Calculated properties

Task: estimate the r2SCAN result for Nb₂TiZrGe₂ in Fmm2.
Answer: cell length c 14.67 Å, crystal density 7.293 g/cm3, nearest-neighbor distance averaged over all atoms 2.714 Å and average distance d_avg from Zr to the 5 nearest atoms 2.751 Å